crystal  case  functional  remark  log10 of the reaction rate per free site in s⁻¹ from the gas phase at 1 Torr and 25 °C  log10 of the reaction rate per free site in s⁻¹ from the gas phase at 1 Torr and 250 °C  log10 of the reaction rate per free site in s⁻¹ from the gas phase at 1 Torr and 600 °C  log base 10 of the per-second reaction rate constant of the adsorbed species at 25 °C  log base 10 of the per-second reaction rate constant of the adsorbed species at 250 °C  log base 10 of the per-second reaction rate constant of the adsorbed species at 600 °C
fluorine-passivated Si(100)-2×1 surface with one fluorine atom on each dimer atom  etch step (*Si)2(*SiF)SiF + NH3(g) → (*Si)2(*SiF)Si(NH2) + HF(g) (NH3 replacing F), simulation box with 1.18 nm² in-plane area  transition-state theory on rev-vdW-DF2//r2SCAN+rVV10  r2SCAN+rVV10 missed its lab check on barriers; the products lie above the transition state  0.7  1.4  1.9  2.6  6.5  8.6
OH-terminated amorphous SiO2 (4.1 OH nm⁻²)  etch step (*O)3SiF + CF2(g) → (*O)2SiF-CF2-*O (CF2 inserting into the Si-O back bond), at a site with one Si that starts bonded to F at 1.56, O at 1.61, O at 1.62 and O at 1.63 Å, whose 1.61 Å bond breaks, 1.45 nm² cell  transition-state theory on HSE06-D3(BJ)//r2SCAN+rVV10 with a ωB97M-V cluster correction  r2SCAN+rVV10 missed its lab check on barriers; one patch of a glass that a learned potential made; one site of one small amorphous model; the surface is metastable, as it has a lower form  -7.8  -4.2  -2.2  -2.7  3.1  6.2